Computed values

Q: What does MACE-MPA-0 (machine-learned potential) give for a silver atom occupying an iridium lattice site in L12 TiIr$_3$ (Pm$\bar{3}$m, #221) (1 in every 24 substituted)?
A: The substitution energy is 1.8 eV.

Task: estimate the hybrid DFT (HSE06) result for neutral antisite gallium on the antimony sublattice (site 1 of 5) in trigonal Ga$_3$Al$_3$AsSb$_5$ (P3m1, #156) (36-atom simulation cell, with respect to the elemental phases) (remark: doubtful: it includes the strain energy of another functional's geometry).
Answer: formation energy 1.9 eV

Q: What does SOGGA give for a neutral Zn vacancy in BaCaMgZn (F-43m) (32-atom cell)?
A: The density of states within about 0.4 eV of the Fermi level is 0.840 states/eV per atom.

Task: estimate the DFT (r2SCAN) result for a (110) thin film of MgIr$_8$ (parent-cubic {100} orientation, thickness of about 12 Å, with replacement of the outermost iridium by cobalt).
Answer: magnetic moment 0.8 μB/atom